Calculated properties

Formula  System  Functional  Remark  Result
dissociation of adsorbed CH3OH into adsorbed CH3O and H on F-precovered Mo(110) (10.7 F atoms per nm²)  1.12 nm² surface supercell  RPBE//rev-vdW-DF2  the layer has a lower arrangement that the search missed; the barrier may be too high, as the path starts above the reactants' lowest state; counts from the reactant's rearranged layer; the top may be too high, as its layer is in a higher form than the reactant's  reverse activation barrier from the separately adsorbed products 2.27 eV; energy of the transition state less that on the clean surface, both relative to the gas 0.78 eV
gas-phase dissociation Ta(vinyl)Cl4⁺ (rearranged) → Ta(vinyl)Cl3 + Cl⁺  -  ωB97M-V//ωB97X-D3(BJ)  not checked against measurements  dissociation energy at 0 K 7.84 eV
cyclic C(CH(CH3)2)CH2CH2C(CH3)CHCH adsorbed on Ru(0001)  -  r²SCAN+rVV10//rev-vdW-DF2  the same calculation in rev-vdW-DF2 missed its lab check  adsorption energy (negative if bound) -2.97 eV; formation energy (against CH4(g) and H2(g)) 6.85 eV
hydrogenated amorphous silicon carbide (a-SiC:H, 42 at.% H, Si40C44H60 cell)  reaction Si-CH3 + H2O → Si-OH + CH4 of one molecule with one Si-CH3 bond, for cleavage of one typical Si–C bond of length 1.88 Å, Si center bound to 4 C, departing C bound to 3 H and 1 Si, angles at C of 106°, 108° and 120° to the bond  rev-vdW-DF2 on r²SCAN+rVV10 geometries  barely checked against measurements; the glass is a bond-switching model; probably about 0.2 eV too low, to judge by coupled cluster on molecules  transition-state energy (relative to the free gas and the empty glass) 2.14 eV; activation barrier (from the molecule's lowest state beside the bond) 2.31 eV
W adatom on Ta(110)  -  transition-state theory on RPBE with r²SCAN+rVV10's prefactor  the same calculation in r2SCAN+rVV10 missed its lab check on barriers  rate per path of hopping in the easiest direction (25 °C) 0.25 s⁻¹; rate per path of hopping in the easiest direction (100 °C) 100 s⁻¹; rate per path of hopping in the easiest direction (250 °C) 93000 s⁻¹; rate per path of hopping in the easiest direction (400 °C) 4.1e+06 s⁻¹
missing O atom with N added, near the boundary of amorphous HfO2 on amorphous InGaZn4O7  d_int = 0.2 Å (in a-HfO2, from interface #1)  HSE06  one site in one model; shallow levels aren't counted; includes a wider rearrangement of the stack  stable charge with the Fermi level at the VBM of amorphous InGaZn4O7 3 e; stable charge with the Fermi level at the CBM of amorphous InGaZn4O7 -1 e
self-trapped holes (a peroxide at charge +2) in amorphous In-Ga-Zn oxide (In:Ga:Zn = 5:1:3)  Fermi level at the conduction band minimum, against the perfect film  HSE06  a learned potential made the glass; not checked against measurements, and a related check on crystals missed  standard deviation over sites at the top of the valence band of the formation energy (charge +2) 0.26 eV
gaseous Al(acac)2  name: bis(acetylacetonato)aluminium  r²SCAN-D4//ωB97X-D3(BJ)  not checked against measurements; a ground state's spin is unsure  adiabatic electron affinity 1.06 eV; anion vertical detachment energy 0.91 eV
transition state in the aqueous cleavage of the Y-O bond of Y(OH)F(H2O)-OY(OH)2(H2O) (a cluster model of Y2O3) by water  3 further explicit waters, in pure water, hydrolysis; at this point: Y-O breaks  B3LYP-D4/C-PCM  -  Y-O distance (bond to the leaving group) 3.115 Å; magnitude of the imaginary frequency 108 cm-1
amorphous SiO2 with 4.1 OH/nm²  band of the rock of CH3 bonded to Si (the highest in wavenumber of 3 such; 3 modes per cell) at the reacting site after the step O-H* + SiMe3(OEt) → O-SiMe3* + EtOH, 1.5 nm² supercell  r²SCAN+rVV10  not checked against measurements; one small patch, and a learned potential made the glass; the product may have lower forms  infrared intensity (per cell, field normal to the surface) 79 km/mol
amorphous gallium zinc oxide (1:1 Ga:Zn) with one O replaced by F  O site, first coordination shell in the undefected structure: 2 Ga (1.84, 1.86 Å) + 1 Zn (1.94 Å)  DD-PBE0  a learned potential made the glass; not checked against measurements; one site in one model  transition level below conduction band (+1/-1) 0.11 eV
germanium interstitial in amorphous Ta4N5  relaxed from the largest voids, site-averaged  r2SCAN  a learned potential made the glass  Bader charge of Ge (at the easiest hop's saddle) -0.01 e; Bader volume of Ge (at the easiest hop's saddle) 16.8 Å³; magnetic moment of Ge (at the easiest hop's saddle) 0.0 μB; distance from Ge to its nearest atom (at the easiest hop's saddle) 2.12 Å